First-principles data

| Crystal | Symmetry | Functional | Remark | Magnetic moment [μB per atom] |
|---|---|---|---|---|
| Rb2OsO2F4 | C2/m | rev-vdW-DF2 | - | 0.00 |
| Cu2ZnIn2Se5 | No. 8 | HSE06 | - | 0.00 |
| La4Mg3Co2 | P2/m | r2SCAN | the magnetic order is undecided | 0.00 |
| Ba3In | No. 176 | r2SCAN | the magnetic order is undecided | 0.00 |
| RbAu3Se2 | No. 164 | rev-vdW-DF2 | - | 0.00 |
| zinc indium telluride (ZnIn2Te4) | No. 82 | r²SCAN+rVV10 | - | 0.00 |
| Sr2Sn | No. 62 | HSE06+D3 | - | 0.00 |
| Ni3Sn7 | No. 229 | r2SCAN | - | 0.00 |